r²SCAN+rVV10 gives the reaction CH(CH3)2* → H* + C3H6(g) (β-hydride elimination; the group's β H atom goes to a surface Ge atom that is two bonds from its site) at the two atoms of one dimer (Ge-CH(CH3)2 and Ge-H) on otherwise clean Ge(001)-2×1 (2.56 nm² cell) a length of the newly formed H-Ge bond in the product of 1.55 Å.